Computed values

Crystal & Case & Method & Remark & Result \\
\hline
amorphous In-Ga-Zn oxide (In:Ga:Zn = 2:1:2) & O atom (bonded to 1 In, 1 Ga and 1 Zn; 2.37 Å from the defect) at an O vacancy holding two H (charge 0; as two H on metals; the missing O was bonded to 1 In, 1 Ga and 2 Zn; nearest metals Zn at 2.0 Å, Zn at 2.0 Å, Ga at 2.5 Å, In at 2.8 Å and Zn at 3.1 Å) & HSE06 on r²SCAN geometries & such values missed their lab check; a learned potential made the glass; includes a lasting rearrangement of the glass & ¹⁷O quadrupolar coupling constant C_Q 5.67 MHz \\
a-InGaZnO$_4$ (low density, 5.53 g/cc) & O atom (bonded to 3 Ga and 1 Zn at 1.85 to 2.43 Å), pristine, quenched model 7 & HSE06 on r²SCAN geometries & such values missed their lab check; a learned potential made the glass & ¹⁷O quadrupolar coupling constant C_Q 3.34 MHz \\
amorphous 1:4:1 indium-gallium-zinc oxide & O atom (bonded to 3 Ga at 1.85 to 1.94 Å), pristine, quenched model 2 & HSE06 on r²SCAN geometries & such values missed their lab check; a learned potential made the glass & ¹⁷O quadrupolar coupling constant C_Q 5.80 MHz \\
amorphous 1:3:2 indium-gallium-zinc oxide & O atom (bonded to 1 In, 1 Ga and 2 Zn; 3.46 Å from the defect) at interstitial H (charge -1; as a hydroxyl; nearest metals Zn at 2.5 Å, In at 2.7 Å, Ga at 2.8 Å, In at 2.8 Å and In at 3.0 Å) & LAK on r²SCAN geometries & such values missed their lab check; a learned potential made the glass; metals trap two of the electrons, and in HSE06 such forms are almost never as stable as charge +1; includes a lasting rearrangement of the glass & ¹⁷O quadrupolar coupling constant C_Q 1.65 MHz \\
amorphous 5:1:3 indium-gallium-zinc oxide & O atom (bonded to 2 In, 1 Ga and 1 Zn at 1.86 to 2.54 Å), pristine, quenched model 3 & HSE06 on r²SCAN geometries & such values missed their lab check; a learned potential made the glass & ¹⁷O quadrupolar coupling constant C_Q 3.23 MHz \\
amorphous oxide of In and Zn in the atomic ratio 2:1 & O atom (bonded to 4 In; 3.94 Å from the defect) at an O vacancy holding one H (charge +1; as H on metal; the missing O was bonded to 2 In and 2 Zn; nearest metals In at 2.1 Å, Zn at 2.2 Å, Zn at 2.6 Å, In at 2.6 Å and Zn at 3.3 Å) & DFT-r2SCAN & such values missed their lab check; a learned potential made the glass & ¹⁷O quadrupolar coupling constant C_Q 3.30 MHz; η$_Q$ 0.27 \\
amorphous oxide of In and Ga in the atomic ratio 1:5 & O atom (bonded to 2 In and 1 Ga at 1.84 to 2.11 Å), pristine, quenched model 1 & HSE06 on r²SCAN geometries & such values missed their lab check; a learned potential made the glass & ¹⁷O quadrupolar coupling constant C_Q 5.97 MHz \\
amorphous oxide of In and Zn in the atomic ratio 1:1 & O atom (bonded to 3 In and 1 Zn; 3.16 Å from the defect) at interstitial H (charge -1; as H on metal; nearest metals In at 2.0 Å, In at 2.0 Å, Zn at 2.8 Å, In at 2.9 Å and In at 3.8 Å) & LAK on r²SCAN geometries & such values missed their lab check; a learned potential made the glass; usually not the lowest form at this charge; the sign means little, as η is near 1 & ¹⁷O quadrupolar coupling constant C_Q -2.17 MHz \\
amorphous oxide of In and Ga in the atomic ratio 1:1 & O atom (bonded to 1 In and 2 Ga; 2.62 Å from the defect) at interstitial H (charge -1; as H on metal; nearest metals Ga at 1.7 Å, In at 2.0 Å, Ga at 3.3 Å, In at 3.3 Å and In at 3.4 Å) & DFT-r2SCAN & such values missed their lab check; a learned potential made the glass; usually not the lowest form at this charge & ¹⁷O quadrupolar coupling constant C_Q 6.43 MHz; η$_Q$ 0.19 \\
amorphous 5:1:6 indium-gallium-zinc oxide & O atom (bonded to 3 In and 1 Zn; 3.34 Å from the defect) at an O vacancy holding one H (charge +1; as H on metal; the missing O was bonded to 1 In, 1 Ga and 1 Zn; nearest metals Zn at 1.8 Å, Ga at 2.0 Å, In at 2.7 Å, Zn at 3.3 Å and Zn at 3.4 Å) & LAK on r²SCAN geometries & such values missed their lab check; a learned potential made the glass; the sign means little, as η is near 1 & ¹⁷O quadrupolar coupling constant C_Q 2.03 MHz \\
amorphous oxide of In and Ga in the atomic ratio 1:2 & O atom (neighbours Ga at 1.83 Å (which has 5 O), Ga at 1.86 Å (4 O), In at 2.37 Å (3 O); 3.74 Å from the defect) at an O vacancy holding one H (charge -1; as H on metal; the missing O was bonded to 1 In and 3 Ga; nearest metals In at 2.0 Å, Ga at 2.1 Å, Ga at 2.2 Å, Ga at 2.4 Å and Ga at 3.2 Å) & HSE06 on r²SCAN geometries & such values missed their lab check; a learned potential made the glass; metals trap two of the electrons, and in HSE06 such forms are almost never as stable as charge +1 & ¹⁷O quadrupolar coupling constant C_Q 4.23 MHz; η$_Q$ 0.48 \\
amorphous 2:1:1 indium-gallium-zinc oxide & O atom (bonded to 2 In, 1 Ga and 1 Zn at 1.92 to 2.56 Å), pristine, quenched model 1 & DFT-r2SCAN & such values missed their lab check; a learned potential made the glass & ¹⁷O quadrupolar coupling constant C_Q 3.70 MHz; η$_Q$ 0.58 \\
amorphous 2:1:3 indium-gallium-zinc oxide & O atom (bonded to 4 In; 3.26 Å from the defect) at interstitial H (charge -1; as H on metal; nearest metals Zn at 1.7 Å, In at 2.0 Å, Zn at 3.0 Å, In at 3.0 Å and Zn at 3.5 Å) & DFT-r2SCAN & such values missed their lab check; a learned potential made the glass; usually not the lowest form at this charge; the sign means little, as η is near 1 & ¹⁷O quadrupolar coupling constant C_Q -1.40 MHz; η$_Q$ 0.96 \\
amorphous oxide of In and Zn in the atomic ratio 1:2 & O atom (bonded to 1 In and 3 Zn; 1.85 Å from the defect) at interstitial H (charge -1; as a hydroxyl; nearest metals Zn at 2.3 Å, Zn at 2.6 Å, Zn at 2.6 Å, Zn at 2.6 Å and Zn at 2.7 Å) & HSE06 on r²SCAN geometries & such values missed their lab check; a learned potential made the glass; it may ionize in a larger cell; metals trap two of the electrons, and in HSE06 such forms are almost never as stable as charge +1 & ¹⁷O quadrupolar coupling constant C_Q -1.35 MHz \\
amorphous 4:1:1 indium-gallium-zinc oxide & O atom (bonded to 2 In and 1 Ga at 1.85 to 2.19 Å), pristine, quenched model 2 & LAK on r²SCAN geometries & such values missed their lab check; a learned potential made the glass & ¹⁷O quadrupolar coupling constant C_Q 4.10 MHz \\
amorphous 1:1:2 indium-gallium-zinc oxide & O atom (bonded to 2 Ga and 1 Zn at 1.84 to 1.97 Å) (the lower in coupling of 2 such), pristine, quenched model 5 & r²SCAN with semicore states & such values missed their lab check; a learned potential made the glass & ¹⁷O quadrupolar coupling constant C_Q 4.12 MHz \\
amorphous 3:1:1 indium-gallium-zinc oxide & O atom (bonded to 4 In; 2.86 Å from the defect) at an O vacancy holding one H (charge +1; as H on metal; the missing O was bonded to 3 In and 1 Ga; nearest metals Ga at 1.7 Å, In at 2.3 Å, In at 2.6 Å, In at 2.7 Å and In at 3.3 Å) & HSE06 on r²SCAN geometries & such values missed their lab check; a learned potential made the glass & ¹⁷O quadrupolar coupling constant C_Q 1.96 MHz \\
amorphous In-Ga-Zn oxide (In:Ga:Zn = 2:3:1) & O atom (bonded to 2 Ga and 2 Zn; 2.65 Å from the defect) at an O vacancy holding two H (charge +2; as one H on metal and a hydroxyl; the missing O was bonded to 1 In and 2 Ga; nearest metals Ga at 2.0 Å, In at 2.0 Å, Ga at 2.5 Å, Zn at 3.5 Å and Ga at 3.5 Å) & LAK on r²SCAN geometries & such values missed their lab check; a learned potential made the glass & ¹⁷O quadrupolar coupling constant C_Q -1.87 MHz \\
amorphous oxide of Ga and Zn in the atomic ratio 2:1 & O atom (neighbours Ga at 1.80 Å (which has 4 O), Ga at 1.85 Å (4 O), Zn at 2.00 Å (4 O); 3.36 Å from the defect) at an O vacancy (charge +2; the missing O was bonded to 2 Ga and 1 Zn; nearest metals Zn at 2.6 Å, Ga at 2.9 Å, Ga at 3.0 Å, Ga at 3.1 Å and Ga at 3.2 Å) & HSE06 on r²SCAN geometries & such values missed their lab check; a learned potential made the glass & ¹⁷O quadrupolar coupling constant C_Q 3.80 MHz; η$_Q$ 0.79 \\
amorphous oxide of Ga and Zn in the atomic ratio 5:1 & O atom (bonded to 3 Ga and 1 Zn; 2.57 Å from the defect) at an O vacancy (charge 0; the missing O was bonded to 3 Ga; nearest metals Ga at 1.4 Å, Ga at 1.5 Å, Ga at 2.1 Å, Ga at 3.2 Å and Ga at 3.3 Å) & HSE06 on r²SCAN geometries & such values missed their lab check; a learned potential made the glass & ¹⁷O quadrupolar coupling constant C_Q 1.39 MHz \\
amorphous 3:1:2 indium-gallium-zinc oxide & O atom (bonded to 2 In and 2 Zn; 3.10 Å from the defect) at an O vacancy holding one H (charge +1; as H on metal; the missing O was bonded to 2 In and 2 Zn; nearest metals Zn at 1.9 Å, In at 2.1 Å, In at 2.9 Å, Zn at 3.1 Å and Ga at 3.1 Å) & DFT-r2SCAN & such values missed their lab check; a learned potential made the glass; the sign means little, as η is near 1 & ¹⁷O quadrupolar coupling constant C_Q -0.73 MHz; η$_Q$ 0.94 \\
amorphous 4:2:3 indium-gallium-zinc oxide & O atom (bonded to 2 In, 1 Ga and 1 Zn; 3.99 Å from the defect) at an O vacancy holding one H (charge -1; as H on metal; the missing O was bonded to 2 In and 1 Zn; nearest metals In at 1.7 Å, In at 2.1 Å, Zn at 2.1 Å, In at 3.4 Å and In at 3.5 Å) & DFT-r2SCAN & such values missed their lab check; a learned potential made the glass; metals trap two of the electrons, and in HSE06 such forms are almost never as stable as charge +1; the sign means little, as η is near 1 & ¹⁷O quadrupolar coupling constant C_Q 1.72 MHz; η$_Q$ 0.96 \\
amorphous oxide of In and Ga in the atomic ratio 2:1 & O atom (bonded to 2 In and 1 Ga; to 2 In and 2 Ga without the defect; 2.58 Å from the defect) at an O vacancy (charge +2; the missing O was bonded to 2 In and 2 Ga; nearest metals Ga at 2.2 Å, In at 2.6 Å, In at 2.7 Å, Ga at 2.7 Å and Ga at 3.4 Å) & DFT-r2SCAN & such values missed their lab check; a learned potential made the glass; the sign means little, as η is near 1 & ¹⁷O quadrupolar coupling constant C_Q 4.17 MHz; η$_Q$ 0.95 \\
amorphous 3:2:1 indium-gallium-zinc oxide & O atom (bonded to 1 In and 2 Ga at 1.83 to 2.24 Å), pristine, quenched model 1 & HSE06 on r²SCAN geometries & such values missed their lab check; a learned potential made the glass & ¹⁷O quadrupolar coupling constant C_Q 4.38 MHz \\
amorphous 2:2:1 indium-gallium-zinc oxide & O atom (neighbours In at 2.15 Å (which has 6 O), In at 2.21 Å (5 O), In at 2.34 Å (5 O), In at 2.40 Å (5 O); 2.6 Å from the defect) at interstitial H (charge -1; as H on metal; nearest metals In at 1.9 Å, In at 2.0 Å, In at 2.2 Å, Zn at 2.9 Å and Ga at 3.2 Å) & HSE06 on r²SCAN geometries & such values missed their lab check; a learned potential made the glass; usually not the lowest form at this charge & ¹⁷O quadrupolar coupling constant C_Q 2.74 MHz; η$_Q$ 0.36 \\
amorphous 1:2:1 indium-gallium-zinc oxide & O atom (bonded to 1 Ga and 2 Zn at 1.84 to 1.95 Å), pristine, quenched model 1 & DFT-r2SCAN & such values missed their lab check; a learned potential made the glass & ¹⁷O quadrupolar coupling constant C_Q 5.72 MHz; η$_Q$ 0.35 \\
amorphous 1:3:6 indium-gallium-zinc oxide & O atom (bonded to 1 In, 1 Ga and 1 Zn; 3.63 Å from the defect) at an O vacancy (charge +2; the missing O was bonded to 1 In, 1 Ga and 1 Zn; nearest metals Ga at 2.3 Å, Zn at 2.4 Å, In at 2.5 Å, Ga at 2.7 Å and Zn at 3.2 Å) & LAK on r²SCAN geometries & such values missed their lab check; a learned potential made the glass & ¹⁷O quadrupolar coupling constant C_Q 5.37 MHz \\
amorphous In-Ga-Zn oxide (In:Ga:Zn = 10:1:1) & O atom (bonded to 3 In at 2.04 to 2.23 Å), defect-free, quenched sample 3 & LAK on r²SCAN geometries & such values missed their lab check; a learned potential made the glass & ¹⁷O quadrupolar coupling constant C_Q -3.05 MHz \\